Compound, Symmetry, Case, Method, Remark, Result
wurtzite ZnO with Be on 8.33% of the cation sites, -, "(0001) film at +1% biaxial strain, one quasi-random Zn44Be4O48 cell, uniform polarization reversal through the layered hexagonal structure", HSE06 on r2SCAN+rVV10 geometries, -, theoretical energy band gap (at the transition state) 3.0 eV
bixbyite In2O3, Ia-3, "Mo on In's site, charge +1, spin 1, on the In site with 6 O at a mean 2.19 Å, about C2 symmetry, nucleus: In with 6 O at 2.13 to 2.26 Å, 3.38 Å from the atom with the most spin, mean of 2 alike", HSE06, the isotropic part lacks core polarization, isotropic part of the ¹¹⁵In hyperfine interaction 108 MHz; axial hyperfine parameter b for indium-115 (with A∥ = a + 2b) 2.19 MHz
reaction 5 MoO2Cl2(g) + 31/2 SiH3N(CH3)2(g) → Mo5Si3(s) + 5/2 SiCl4(g) + 31/2 CH3NCH2(g) + 10 SiO(g) + 31 H2(g), -, -, ωB97M(2) with measured sublimation enthalpies and rev-vdW-DF2's formation energy of the solid, the same calculation in ωB97M-V missed its lab check, ΔH_298K for the reaction 21.75 eV
cubic ordered Mg0.125Zn0.875Se, F-43m, "point defect B(Se), an ordered alloy, on the 16e site with 4 Zn neighbours at a mean 2.47 Å", DD-RSH-CAM, -, emission linewidth at 300 K for electron capture by the 0 charge state 0.41 eV
H-passivated diamond(111) with a single H on each top-layer C, -, "band of the antisymmetric N-C stretch of CH3 bonded to N (mixed with the rock of CH3 bonded to N; 3 modes per cell) at the reacting site after the step C-H* + Hf(NMe2)4 → C-Hf(NMe2)3* + HNMe2, 0.9 nm² cell", PBEsol, the product may have lower forms, mean bond distance of the stretching bonds 1.445 Å
bare C54-TiSi2(001), -, "recoil ejection of Si from the surface, kick along the outward normal to the Si atom, which has 4 Si-Ti and 3 Si-Si bonds to the surface and is outermost, 1.57 nm² cell at 0 K, one trajectory after a recoil of 5.949 eV", r2SCAN molecular dynamics, -, normal component of the Si kinetic energy after 8.43 fs 5.51 eV; normal component of the Si kinetic energy after 17.45 fs 4.80 eV; normal component of the Si kinetic energy after 25.5 fs 4.12 eV; normal component of the Si kinetic energy after 36.18 fs 3.06 eV; normal component of the Si kinetic energy after 48.9 fs 1.99 eV; normal component of the Si kinetic energy after 64.62 fs 1.25 eV
non-crystalline In–Ga–Zn oxide with [In]:[Ga]:[Zn] = 2:3:1, -, "O atom (bonded to 2 In and 2 Ga; 3.49 Å from the defect) at an O vacancy holding one H (charge -1; as H on metal; the missing O was bonded to 2 In, 1 Ga and 1 Zn; nearest metals In at 1.7 Å, Zn at 2.2 Å, Ga at 2.3 Å, In at 3.1 Å and Ga at 3.4 Å)", LAK on r2SCAN geometries, "such values missed their lab check; a learned potential made the glass; it may ionize in a larger cell; metals trap two of the electrons, and in HSE06 such forms are almost never as stable as charge +1", C_Q(¹⁷O) 3.50 MHz
SiC, P63mc, "recoiling Si atom, 4H polytype, on one of the polytype's inequivalent sites, bonded to 4 C, 192-atom cell at 0 K, kicked about 3° off [0001], 3° from pointing at a bonded neighbour, on a line that passes 0.1 Å from the C atom 1.9 Å ahead", r2SCAN molecular dynamics, not checked against measurements, TDE for any surviving defect 59.0 eV; threshold displacement energy for Frenkel pair formation (not necessarily involving the struck atom) 64.5 eV
non-crystalline Ga-Zn oxide of metal composition Ga:Zn = 1:1, -, "Zn atom (bonded to 4 O; 2.28 Å from the defect) at an O vacancy holding two H (charge +2; as one H on metal and a hydroxyl; the missing O was bonded to 2 Ga and 1 Zn; nearest metals Ga at 1.7 Å, Ga at 1.9 Å, Zn at 2.3 Å, Zn at 2.7 Å and Ga at 3.4 Å)", LAK on r2SCAN geometries, such values missed their lab check; a learned potential made the glass, ⁶⁷Zn NMR quadrupolar coupling parameter C_Q 30.4 MHz
Ruddlesden-Popper Sr4Ti3O10 with 2 Ti replaced by Hf per 2 formula units, -, "lowest arrangement found, stress-free, space group P21/c", r2SCAN+rVV10, not checked against measurements; the Ruddlesden-Popper cell can't hold tilts that may lower it; its symmetry isn't settled, ⟨Sr–X⟩ bond length 2.695 Å; minimum first-shell bond length R_min of Sr 2.464 Å; effective coordination number of Sr 9.4; Δr_max(Sr) from the ideal site 0.14 Å; ⟨Ti–X⟩ bond length 1.964 Å; minimum first-shell bond length R_min of Ti 1.936 Å
non-crystalline In–Ga–Zn oxide with [In]:[Ga]:[Zn] = 5:1:6, -, hydroxyl's O at interstitial H (charge +1), r2SCAN with a full core hole, such values missed their lab check; a learned potential made the glass; some sites aren't minima in HSE06; some sites include a lasting rearrangement of the glass, "site-averaged O K-edge XANES centroid for O coordinated by 3 In (7 sites, range 528–548 eV, broadening 1 eV, aligned to the experimental ZnO peak) 539.26 eV; O K-edge XAS centroid (528–548 eV, 1 eV broadening, calibrated to the measured ZnO peak), averaged over the 8 sites bonded to 1 In and 2 Zn 539.32 eV; mean change in the oxygen K-edge X-ray absorption onset energy of the same atom on introducing the defect (30 sites) 1.87 eV; defect-induced shift of the O K-edge XAS onset for the same atom (lowest of 30 sites) 0.89 eV; ΔE_onset (O K-edge XAS, same atom with defect minus without, max over 30 sites) 2.51 eV; 1σ width of the distribution of O K-edge absorption onset shifts over 30 sites 0.34 eV"
amorphous In-Ga-Zn oxide (In:Ga:Zn = 2:1:3), -, "O atom (bonded to 1 In and 3 Zn at 1.95 to 2.15 Å), defect-free, quenched sample 5", LAK on r2SCAN geometries, "such values missed their lab check; a learned potential made the glass; the sign means little, as η is near 1", C_Q(¹⁷O) -2.79 MHz
Ta, Im-3m, "interstitial F at the 1/2⟨111⟩ edge dislocation, Burgers vector 1/2⟨111⟩, line along ⟨112⟩, glide plane (110), one defect per 8.0 Å of line", PBEsol, -, distance between F and its closest neighboring atom in the bulk 2.06 Å; Löwdin atomic charge on F (bulk) -0.29 e
"Br-Ge(100) surface (2×1, 1 Br on each dimer atom)", -, "etch step Br2(g) → Br (on a further Ge) + Br (on the site's neighbour Ge and the site's own Ge), with the surface's Ge-Ge (the named bond) parted (the first reaction of Br2 near the Ge-Ge back bond of (*Ge)2(*GeBr)GeBr), 1.28 nm² cell", transition-state theory on r2SCAN+rVV10, this method missed its lab check on barriers; a higher saddle may lie on the way; another bond may react more easily, log10 of the reaction rate per free site in s⁻¹ from the gas phase at 1 Torr and 25 °C -12.4; log10 of the reaction rate per free site in s⁻¹ from the gas phase at 1 Torr and 250 °C -6.2; log10 of the reaction rate per free site in s⁻¹ from the gas phase at 1 Torr and 600 °C -2.8; log₁₀[k(25 °C)/s⁻¹] for reaction from the adsorbed complex -5.8; log₁₀[k(250 °C)/s⁻¹] for reaction from the adsorbed complex 1.8; log₁₀[k(600 °C)/s⁻¹] for reaction from the adsorbed complex 5.9
monoclinic ZrO2, P2_1/c, "point defect Ni(Zr), charge 0, spin 1, about C1 symmetry, nucleus: O with 1 Ni at 2.18 Å and 2 Zr at 2.25 to 2.28 Å, 2.18 Å from the atom with the most spin", HSE06, "a lower, rearranged state exists", a_iso(¹⁷O) -45.4 MHz; ¹⁷O dipolar hyperfine coupling T (A∥ = a_iso + 2T) -63.5 MHz; ¹⁷O quadrupole coupling constant -15.0 MHz; EFG asymmetry parameter η 0.18; ∫(ρ↑ − ρ↓) dV over the atom's Voronoi cell 0.962 electrons; spin-up minus spin-down s occupation in the atom's PAW sphere 0.018 electrons
ZrO2 on Al2O3 (both amorphous), -, O atom (bonded to 1 H at 0.97 Å and 3 Zr at 2.18 to 2.31 Å; bonded to the added H; 4.0 Å into the amorphous ZrO2 from the interface) at interstitial H (charge +1; 4.1 Å into the amorphous ZrO2 from the interface) in a stack, r2SCAN ΔSCF on HSE06 geometries, atoms' shifts narrowly missed their lab check; one small model of the interface, O 1s binding energy shift relative to the average inside the defect-free amorphous ZrO2 2.09 eV